compound & space group & case & functional & remark & result \\
\hline
beta-Ga2O3 & C2/m & Ti on Ga's site next to interstitial H, charge +1, spin 1/2, on the Ga site with 6 O at a mean 2.00 Å, about C1 symmetry, nucleus: Ga with 4 O at 1.83 to 1.87 Å, 3.42 Å from the atom with the most spin & DFT-HSE06 & - & quadrupole coupling eQVzz/h of ⁶⁹Ga 16.3 MHz; field-gradient asymmetry η 0.64; net spin on the atom (in its Voronoi cell) 0.002 electrons; net s spin on the atom (in its PAW sphere) 0.001 electrons; net p spin on the atom (in its PAW sphere) 0.001 electrons \\
gaseous GeH2(OMe2) & - & name: (dimethyl ether)dihydridogermanium & binary-encounter-Bethe (BEB) theory on G0W0 levels//ωB97X-D3(BJ) & not checked against measurements & electron-impact ionization rate coefficient (Maxwellian electrons, kT = 2 eV) 8.1e-16 m³/s; electron-impact ionization rate coefficient (Maxwellian electrons, kT = 3 eV) 4.8e-15 m³/s; electron-impact ionization rate coefficient (Maxwellian electrons, kT = 5 eV) 2.4e-14 m³/s; electron-impact ionization rate coefficient (Maxwellian electrons, kT = 10 eV) 1e-13 m³/s \\
the gas-phase dissociative ionization e⁻ + Co(EtCp)(OH) → Co(OH)⁺ + EtCp + 2 e⁻ & - & - & B2GP-PLYP-D3(BJ)//ωB97X-D3(BJ) & not checked against measurements & thermochemical threshold energy at 0 K 11.48 eV \\
polar o-ZrO$_2$ with 3.12% of the cations replaced by Zn and 1.56% of the O sites left vacant as compensation & - & +2% biaxial strain relative to the polar phase's (001) plane, lowest-energy orientation for this phase, one Zr$_{31}$ZnO$_{63}$ SQS cell & HSE06 on r2SCAN+rVV10 geometries & not checked against measurements & energy relative to the polar Pca21 film -14.0 meV per formula unit \\
Ni$_2$Al$_3$ thermal ALD with alternating NiCl$_2$ and Al(CH$_3$)$_3$ pulses, NiCl$_2$ first, on Al-terminated Ni$_2$Al$_3$(10$\bar{1}$1) & - & doses: 10 Pa for 2 s then 100 Pa for 10 s, with 5 s purges & a mean-field microkinetic model on r2SCAN+rVV10//rev-vdW-DF2 (worse than guessing on published processes) & this model missed its lab check; growth may be false or begin too cold, as the functionals may put it too far downhill; growth from the precursor alone may be false; saturation is unsure, as dense layers rebuild the surface; no growth of Ni2Al3, with solid C favoured & net Al growth per cycle (100 °C) 0.00 atoms/nm²; net Ni growth per cycle (100 °C) 0.00 atoms/nm² \\
wet-etch step in which HF in water breaks the In-P bond of the InP cluster model In(OH)$_2$(H$_2$O)-PH$_2$ & - & extra explicit waters: 4, etchant: 1 M, path: new group binds to the metal first & r2SCAN-D4/SMD//B3LYP-D4 & this method missed its lab check; includes the metal's uptake of water; the metal may hold too few waters & Gibbs energy of the product complex relative to the separated reactants (25 °C) -12.8 kJ/mol \\
zircon (ZrSiO$_4$) & - & La$_\text{Zr}$-La$_\text{Zr}$ complex, charge +2, spin 2, about C2 symmetry, nucleus: O with 1 Si at 1.65 Å and 2 Zr at 2.20 to 2.30 Å, 2.3 Å from the atom with the most spin, mean of 2 alike & r2SCAN on HSE06 geometries & the defect's images may have set the spin's place; in a test radical the isotropic part was over 25% off the all-electron value & isotropic ¹⁷O hyperfine coupling a -13.6 MHz; axial ¹⁷O hyperfine coupling b (A∥ = a + 2b) -11.7 MHz \\
sinoite (disilicon dinitride oxide) & - & C$_\text{N}$-P$_\text{Si}$ complex, charge -1, spin 1/2, about C1 symmetry, nucleus: P with 1 C at 1.71 Å, 1 O at 1.74 Å and 2 N at 1.74 to 1.86 Å, part of the defect and with the most spin & DFT-HSE06 & this charge is never the stable one; the isotropic part lacks core polarization & isotropic ³¹P hyperfine coupling a 3169 MHz; axial ³¹P hyperfine coupling b (A∥ = a + 2b) 130 MHz \\
surface reaction CH$_3$OH(ads) → CH$_3$(ads) + OH(ads) on CO-covered Rh(211) (9.4 CO per nm²) & - & 1.07 nm² of surface per periodic cell & RPBE//rev-vdW-DF2 & - & energy of the transition state relative to the gas-phase reactant 2.76 eV; energy of the transition state less that on the clean surface, both relative to the gas 1.37 eV \\
diamond-cubic germanium & - & C$_\text{Ge}$-V$_\text{Ge}$ complex, at the measured lattice, charge -1, spin 1/2, about Cs symmetry, nucleus: Ge with 4 Ge at 2.44 to 2.48 Å, 3.55 Å from the atom with the most spin, mean of 2 alike & DD-PBE0 on HSE06 geometries & sensitive to the k-mesh; rough, as it's sensitive to the k-mesh; the isotropic part lacks core polarization & isotropic ⁷³Ge hyperfine coupling a -12.0 MHz; axial ⁷³Ge hyperfine coupling b (A∥ = a + 2b) -2.60 MHz \\
amorphous InGaZnO_x (In/Ga/Zn molar ratio 1/3/2) & - & O atom (neighbours Ga at 1.93 Å (which has 5 O), Ga at 1.99 Å (5 O), Ga at 2.03 Å (4 O), In at 2.28 Å (5 O); 2.35 Å from the defect) at an O vacancy (charge 0; the missing O was bonded to 1 In and 2 Ga; nearest metals Ga at 1.6 Å, Ga at 1.8 Å, In at 2.5 Å, Ga at 3.0 Å and Zn at 3.2 Å), convolved with a 1 eV broadening function, energies calibrated on the observed peak of ZnO & r2SCAN with a full core hole & not checked against measurements; a learned potential made the glass & peak cross-section of the O K-edge absorption (1st of 2 peaks) 1.18 Mb; peak cross-section of the O K-edge absorption (2nd of 2 peaks) 0.72 Mb \\
titanium disilicide & Cmcm & C49 structure with a < c < b, shear stress on (001) along [100] only, all other components zero & DFT-r2SCAN & past the first instability in r2SCAN & volume change (at 17.5% shear strain) 4.0 %; volume change (at 21% shear strain) 5.4 %; volume change (at 24.5% shear strain) 6.9 %; volume change (at 28% shear strain) 8.3 % \\